Simulation summary

formula, space group, system, method, remark, result
ScZrPtPd, F-43m, -, PET-OMAD-S (machine-learned potential), -, polycrystalline P-wave velocity 4.170 km s⁻¹; aggregate shear-wave velocity VS 1.583 km s⁻¹; θD from elastic constants 204.9 K
Ba2P, Cmce, "Cs_Ba center, 1 in 16", SOGGA, -, D(E) averaged from about 0.4 eV below to about 0.4 eV above EF 0.635 states/eV per atom
TiGe2, -, "(0001) slab, about 11 Å thick, with Hf for the outermost Ti", PBEsol+DMFT, -, calculated energy band gap 0.00 eV
Ga7P3As2Sb2, P1, "V_Ga^{×} center (site 1 of 7), 28-atom cell", r2SCAN meta-GGA, -, mean outward relaxation of the nearest neighbours around the defect -0.327 Å; maximum host-atom displacement 0.497 Å
TiMoN2, P-3m1, -, DFT (PBEsol), -, D(E) averaged from about 0.2 eV below to about 0.2 eV above EF 0.282 states/eV per atom; average electron speed at the Fermi level 3.431 10⁵ m/s
In6PAs2Sb3, Cm, "As_i^{×} center, 24-atom cell", r2SCAN+D3(BJ), -, total spin moment per cell 1 Bohr magnetons; maximum atom-resolved spin moment 0.283 Bohr magnetons
Ni3PtSc4, R-3m, "(11-20) facet, 6.7 Å film", r2SCAN+rVV10, doubtful: it includes the strain energy of another functional's geometry, specific surface energy 1.65 J m⁻²
SiSSe, P21/c, -, PET-OMAD-S+D3(BJ) (machine-learned potential), -, atomic volume 22.6 Å³ per atom